Calculated properties

We ran transition-state theory with Eckart tunneling on PW6B95-D3(BJ)//ωB97X-D3(BJ) on the gas-phase protolysis Ni(CH2CHCH2)Cp + CH3CH(CH3)OH → Ni(CH3CH(CH3)O)Cp + CH3CHCH2 (remark: the same calculation in ωB97M-V missed its lab check on rates; needs a change of spin, so may be far slower; another path, which needs no crossing of spins, may set the rate) and found that its decadic logarithm of the infinite-pressure rate coefficient in cm³ s⁻¹ molecule⁻¹ for the triplet route at 100 °C is -22.6, its decadic logarithm of the infinite-pressure rate coefficient in cm³ s⁻¹ molecule⁻¹ for the triplet route at 200 °C is -21.1, its decadic logarithm of the infinite-pressure rate coefficient in cm³ s⁻¹ molecule⁻¹ for the triplet route at 300 °C is -20.0 and its decadic logarithm of the infinite-pressure rate coefficient in cm³ s⁻¹ molecule⁻¹ for the triplet route at 400 °C is -19.1.
We ran RPBE//r2SCAN+rVV10 on the ligand transfer F* + TiCl4 → Cl* + TiFCl3, which hands Cl to a top Zr atom (originally bonded to 6 F; already with 2 Cl in place of as many F) on (100)-oriented β-ZrF4 surface (lateral cell area of 1.54 nm²) (remark: not checked against measurements) and found that its adsorption energy before reaction (negative if bound) is 0.80 eV.